DFT results

Formula	Space group	System	Functional	Remark	Maximum zone-center phonon frequency (no LO-TO splitting) [cm⁻¹]
ordered Cd₀.₅Hg₀.₅S	P3m1	biaxially strained by +2.4% in the (101̄0) plane, cell otherwise fixed	PET-MAD-S 1.6 (machine-learned potential)	without LO-TO splitting	269
tetragonal YC2	I4/mmm	-	r2SCAN	without LO-TO splitting	1677
intermetallic TiRu₂Cu	P4/mmm	-	PET-MAD-S 1.6 (machine-learned potential)	without LO-TO splitting	242
lanthanum yttrium scandium oxide (LaYSc₂O₆)	Fm3̄m	-	MACE-MPA-0 (machine-learned potential)	without LO-TO splitting	830